According to HSE06, V_O with added N near the a-HfO2/a-In2O3 interface (2.0 Å into the amorphous HfO2 from interface 1) (remark: one site in one model; one charge is only metastable; the defect moves or rebonds away from this site; includes a wider rearrangement of the stack; this method missed its lab check) has a transition level above valence band of amorphous In2O3 (+4/+3) of 2.28 eV.